DFT results

monoclinic zirconia, point defect V(O), charge -1, spin 1/2, on the O site with 4 Zr at a mean 2.21 Å, about C1 symmetry, nucleus: Zr with 6 O at 2.11 to 2.22 Å, 3.31 Å from the atom with the most spin; DFT-HSE06 (remark: hardly checked against measurements for such a metal; much of the isotropic part may be the PAW potential's error; the isotropic part is numerically unsure by about 3 MHz; the orbital term is left out, and may be large; the isotropic part lacks core polarization); ⁹¹Zr principal hyperfine coupling constant of smallest magnitude 13.9 MHz; intermediate-magnitude principal value of the ⁹¹Zr hyperfine tensor 37.5 MHz; largest-magnitude principal value of the ⁹¹Zr hyperfine tensor 38.4 MHz
HfZrO4 in Pc, vacancy of Hf, polar orthorhombic phase, Hf and Zr in alternate (001) planes, charge -3, spin 1/2, about C1 symmetry, nucleus: Zr with 7 O at 2.00 to 2.31 Å, 2.14 Å from the atom with the most spin; DFT-HSE06 (remark: this charge is never the stable one; the isotropic part is numerically unsure by about 3 MHz; the isotropic part lacks core polarization); ⁹¹Zr principal hyperfine coupling constant of smallest magnitude 10.2 MHz; intermediate-magnitude principal value of the ⁹¹Zr hyperfine tensor 12.3 MHz; largest-magnitude principal value of the ⁹¹Zr hyperfine tensor 13.7 MHz